compound & space group & method & result \\
\hline
ordered Sr$_{0.5}$Ca$_{0.5}$H$_{2}$ & #62 & r2SCAN meta-GGA & mean Bader basin volume V$_{Bader}$ of Sr 18.3 Å^3; mean Bader basin volume V$_{Bader}$ of Ca 13.9 Å^3; mean Bader basin volume V$_{Bader}$ of H 11.9 Å^3 \\
Ca4Zn3Sn & R-3m & r2SCAN meta-GGA & mean Bader basin volume V$_{Bader}$ of Ca 15.3 Å^3; mean Bader basin volume V$_{Bader}$ of Zn 32.5 Å^3; mean Bader basin volume V$_{Bader}$ of Sn 44.4 Å^3 \\
Zr$_{6}$MoRh$_{5}$ & #65 & r2SCAN meta-GGA & mean Bader basin volume V$_{Bader}$ of Zr 13.7 Å^3; mean Bader basin volume V$_{Bader}$ of Mo 21.3 Å^3; mean Bader basin volume V$_{Bader}$ of Rh 21.9 Å^3 \\
YZrRh$_{2}$ & #123 & r2SCAN meta-GGA & mean Bader basin volume V$_{Bader}$ of Y 13.7 Å^3; mean Bader basin volume V$_{Bader}$ of Zr 14.4 Å^3; mean Bader basin volume V$_{Bader}$ of Rh 23.4 Å^3 \\
C$_{14}$H$_{12}$Br$_{2}$HgN$_{2}$O$_{4}$ & #15 & r²SCAN+rVV10 & mean Bader basin volume V$_{Bader}$ of N 13.7 Å^3; mean Bader basin volume V$_{Bader}$ of H 6.4 Å^3; mean Bader basin volume V$_{Bader}$ of Hg 23.8 Å^3; mean Bader basin volume V$_{Bader}$ of C 9.0 Å^3; mean Bader basin volume V$_{Bader}$ of O 15.7 Å^3; mean Bader basin volume V$_{Bader}$ of Br 38.4 Å^3 \\
Hf$_{3}$CuBi & #12 & r2SCAN meta-GGA & mean Bader basin volume V$_{Bader}$ of Hf 18.4 Å^3; mean Bader basin volume V$_{Bader}$ of Cu 18.7 Å^3; mean Bader basin volume V$_{Bader}$ of Bi 31.5 Å^3 \\
CuAg$_{3}$Zn$_{12}$ & #123 & r2SCAN meta-GGA & mean Bader basin volume V$_{Bader}$ of Cu 13.4 Å^3; mean Bader basin volume V$_{Bader}$ of Ag 17.6 Å^3; mean Bader basin volume V$_{Bader}$ of Zn 13.6 Å^3 \\
ZnTaNbO6 & P21212 & r2SCAN meta-GGA & mean Bader basin volume V$_{Bader}$ of Zn 8.7 Å^3; mean Bader basin volume V$_{Bader}$ of Ta 9.3 Å^3; mean Bader basin volume V$_{Bader}$ of Nb 9.3 Å^3; mean Bader basin volume V$_{Bader}$ of O 12.5 Å^3 \\
PdAg$_{2}$Zn$_{6}$ & #189 & r2SCAN meta-GGA & mean Bader basin volume V$_{Bader}$ of Pd 17.4 Å^3; mean Bader basin volume V$_{Bader}$ of Ag 17.9 Å^3; mean Bader basin volume V$_{Bader}$ of Zn 13.6 Å^3 \\
C$_{4}$H$_{4}$O$_{6}$Pb & #19 & r²SCAN+rVV10 & mean Bader basin volume V$_{Bader}$ of Pb 21.1 Å^3; mean Bader basin volume V$_{Bader}$ of H 3.4 Å^3; mean Bader basin volume V$_{Bader}$ of C 5.3 Å^3; mean Bader basin volume V$_{Bader}$ of O 14.5 Å^3 \\
C20H34N2NiO4P2S4 & P-1 & r²SCAN+rVV10 & mean Bader basin volume V$_{Bader}$ of N 11.5 Å^3; mean Bader basin volume V$_{Bader}$ of H 6.6 Å^3; mean Bader basin volume V$_{Bader}$ of Ni 10.1 Å^3; mean Bader basin volume V$_{Bader}$ of C 10.0 Å^3; mean Bader basin volume V$_{Bader}$ of P 5.9 Å^3; mean Bader basin volume V$_{Bader}$ of O 14.8 Å^3 \\
LiAgPdBr6 & P-31c & r²SCAN+rVV10 & mean Bader basin volume V$_{Bader}$ of Li 3.6 Å^3; mean Bader basin volume V$_{Bader}$ of Ag 18.9 Å^3; mean Bader basin volume V$_{Bader}$ of Pd 14.4 Å^3; mean Bader basin volume V$_{Bader}$ of Br 31.3 Å^3 \\
HfZr$_{3}$C$_{3}$N & #160 & r2SCAN meta-GGA & mean Bader basin volume V$_{Bader}$ of Hf 11.2 Å^3; mean Bader basin volume V$_{Bader}$ of Zr 11.4 Å^3; mean Bader basin volume V$_{Bader}$ of C 14.2 Å^3; mean Bader basin volume V$_{Bader}$ of N 13.4 Å^3 \\
half-Heusler HfIrBi & - & r2SCAN meta-GGA & mean Bader basin volume V$_{Bader}$ of Hf 15.1 Å^3; mean Bader basin volume V$_{Bader}$ of Ir 25.8 Å^3; mean Bader basin volume V$_{Bader}$ of Bi 25.2 Å^3 \\
PdCu$_{4}$Ge & #12 & r2SCAN meta-GGA & mean Bader basin volume V$_{Bader}$ of Pd 15.8 Å^3; mean Bader basin volume V$_{Bader}$ of Cu 11.5 Å^3; mean Bader basin volume V$_{Bader}$ of Ge 14.2 Å^3 \\
Ca$_{6}$SnO$_{8}$ & #225 & r2SCAN meta-GGA & mean Bader basin volume V$_{Bader}$ of Ca 11.9 Å^3; mean Bader basin volume V$_{Bader}$ of Sn 10.1 Å^3; mean Bader basin volume V$_{Bader}$ of O 16.6 Å^3 \\